Calculated properties

compound  space group  system  theory  mean density of states in a window of roughly ±0.2 eV centred on E_F [states/eV per atom]  Fermi velocity averaged over the Fermi surface [10⁵ m/s]  strain energy [meV/atom]  mean in-plane stress σ_∥ (positive = tensile) [GPa]
NbRuRhCo  Pmmm  +4.5% (001) biaxial strain  PBEsol  1.016  3.559  64.39  16.17